Simulation summary

KNaIn2I2Br2 (space group P2/m)
functional: HSE06
average nearest-neighbor distance around I (CN = 6): 3.388 Å
average nearest-neighbor distance around Br (CN = 6): 3.385 Å

K5AuIBr3 (space group Cm, no. 8)
functional: r2SCAN
average nearest-neighbor distance around I (CN = 6): 3.469 Å
average nearest-neighbor distance around Br (CN = 6): 3.327 Å